Compound & Space group & Case & Method & Remark & Result \\
\hline
Ta₂MgN₄ & Cmcm, #63 & - & a photodiode's simulation (drift-diffusion, with HSE06's gap and AMSET on r2SCAN's bands) & - & PD bandwidth 2.50 GHz; product of 3 dB bandwidth and QE 2.50 GHz; J_sat 11172.6 A/cm²; photodiode quantum efficiency (QE) at 470 nm 100 % \\
KNaZn2As2 & P-3m1 & wavelength: 630, thickness: 600, diameter: 10, bias: 0.5, gap: HSE06, bands: semilocal & a photodiode's simulation (drift-diffusion, with HSE06's gap and AMSET on r2SCAN's bands) & - & PD bandwidth 54.73 GHz; photodiode quantum efficiency (QE) at 630 nm 100 %; product of 3 dB bandwidth and QE 54.70 GHz; J_sat 5361.8 A/cm² \\
Sn₂PbO₅ & Pbam, #55 & wavelength: 355, thickness: 2000, diameter: 80, bias: 5, gap: HSE06, bands: semilocal & a photodiode's simulation (drift-diffusion, with HSE06's gap and AMSET on r2SCAN's bands) & - & PD bandwidth 1.68 GHz; photodiode quantum efficiency (QE) at 355 nm 100 %; product of 3 dB bandwidth and QE 1.68 GHz; J_sat 275.8 A/cm² \\
SiS₂ & I4₁/a, #88 & wavelength: 248, thickness: 2000, diameter: 50, bias: 3, gap: HSE06, bands: semilocal & a photodiode's simulation (drift-diffusion, with HSE06's gap and AMSET on r2SCAN's bands) & - & PD bandwidth 2.66 GHz; photodiode quantum efficiency (QE) at 248 nm 100 %; product of 3 dB bandwidth and QE 2.66 GHz; J_sat 111.4 A/cm² \\
CsGaSb2 & Pna21 & wavelength: 670, thickness: 2000, diameter: 20, bias: 3, gap: HSE06, bands: semilocal & a photodiode's simulation (drift-diffusion, with HSE06's gap and AMSET on r2SCAN's bands) & for evenly absorbed light, since the calculation absorbs none & PD bandwidth 1.04 GHz; J_sat 185.0 A/cm² \\
Zn₂CdGe₃As₂P₄ & I-42d, #122 & wavelength: 670, thickness: 2000, diameter: 20, bias: 3, gap: HSE06, bands: hse06 & a photodiode's simulation (drift-diffusion, with HSE06's gap and carriers and r2SCAN's spectrum) & - & PD bandwidth 34.72 GHz; photodiode quantum efficiency (QE) at 670 nm 99 %; product of 3 dB bandwidth and QE 34.47 GHz; J_sat 4888.8 A/cm² \\
ZrBaO₃ & I4/mcm, #140 & wavelength: 193, thickness: 2000, diameter: 80, bias: 5, gap: HSE06, bands: semilocal & a photodiode's simulation (drift-diffusion, with HSE06's gap and AMSET on r2SCAN's bands) & - & PD bandwidth 2.15 GHz; photodiode quantum efficiency (QE) at 193 nm 100 %; product of 3 dB bandwidth and QE 2.15 GHz; J_sat 927.1 A/cm² \\
Sr3Ca6Sn2GeS12 & P3m1 & - & a photodiode's simulation (drift-diffusion, with HSE06's gap and AMSET on r2SCAN's bands) & - & PD bandwidth 32.43 GHz; product of 3 dB bandwidth and QE 32.33 GHz; J_sat 4226.1 A/cm²; photodiode quantum efficiency (QE) at 580 nm 100 % \\
BeZnO₂ & Pna2₁, #33 & wavelength: 193, thickness: 1200, diameter: 40, bias: 3, gap: HSE06, bands: semilocal & a photodiode's simulation (drift-diffusion, with HSE06's gap and AMSET on r2SCAN's bands) & - & PD bandwidth 19.93 GHz; photodiode quantum efficiency (QE) at 193 nm 100 %; product of 3 dB bandwidth and QE 19.93 GHz; J_sat 2012.2 A/cm² \\
GaAlN2 & Pmn21 & wavelength: 248, thickness: 2000, diameter: 50, bias: 3, gap: HSE06, bands: semilocal & a photodiode's simulation (drift-diffusion, with HSE06's gap and AMSET on r2SCAN's bands) & - & PD bandwidth 23.33 GHz; photodiode quantum efficiency (QE) at 248 nm 100 %; product of 3 dB bandwidth and QE 23.33 GHz; J_sat 1617.4 A/cm² \\
Ba₃P₂S₈ & P2₁/c, #14 & - & a photodiode's simulation (drift-diffusion, with HSE06's gap and AMSET on r2SCAN's bands) & - & PD bandwidth 0.83 GHz; product of 3 dB bandwidth and QE 0.83 GHz; J_sat 52.0 A/cm²; photodiode quantum efficiency (QE) at 248 nm 100 % \\
SrAl2O4 & P21 & - & a photodiode's simulation (drift-diffusion, with HSE06's gap and AMSET on r2SCAN's bands) & - & PD bandwidth 0.09 GHz; product of 3 dB bandwidth and QE 0.04 GHz; J_sat 29.6 A/cm²; photodiode quantum efficiency (QE) at 193 nm 47 % \\